## GaAs (gallium arsenide), Liᵢ-Zn(Ga) complex, charge 0, C2v symmetry, local vibrational mode: the 2nd highest of 3
r²SCAN results
harmonic wavenumber: 378 cm-1
harmonic wavenumber (64-site cell, one k-point): 386 cm-1
harmonic wavenumber (⁶Li in place of ⁷Li at the defect's Li): 405 cm-1

## clean GaN(101̄0), band of the antisymmetric deformation of CH3 bonded to N (mixed with the umbrella of CH3 bonded to N; 17 modes per cell) at the reacting site after the step Hf(NMe2)4 → Hf(NMe2)3* + NMe2*, 1.0 nm² cell
PBEsol results
remark: the product may have lower forms
harmonic wavenumber (intensity-weighted mean): 1406 cm-1